Simulation summary

- CuTaO3 (010) surface (space group C2/m, No. 12): DFT (r2SCAN) γ_surf 0.9 J m⁻²
- Zr3GeO (132) surface (space group Cmcm, No. 63): DFT (r2SCAN) γ_surf 1.8 J m⁻²
- Hf2TiC3 (space group P-3m1), (10-12) surface: DFT (r2SCAN) γ_surf 1.8 J m⁻²
- TbNi3Cu2 (11-21) surface (space group P6/mmm, No. 191), ISPIN = 1: DFT (r2SCAN) γ_surf 1.9 J m⁻²
- Sr8Pd23TaO32 (100) surface (space group Imm2, No. 44): DFT (r2SCAN) γ_surf 1.6 J m⁻²
- KTa2S4 (space group Imm2), (010) surface: r²SCAN+rVV10 γ_surf 0.4 J m⁻²
- CaYAl4 (space group F-43m), (211) surface: DFT (r2SCAN) γ_surf 1.1 J m⁻²
- Hf15VO32 (2-10) surface (space group P1, No. 1): DFT (r2SCAN) (remark: may be polar) γ_surf 1.5 J m⁻²